Computed values

compound, system, theory, remark, "solute binding energy relative to a substitutional site in bulk HfO₂, negative if bound [eV]"
Y substituting for Hf at the (-111) twin boundary in monoclinic HfO2, "substituting on the most compressed Hf site, charge -1, one solute atom per 1.32 nm²", r2SCAN, not checked against measurements; no finite-size charge correction; the two grains differ in potential, 0.25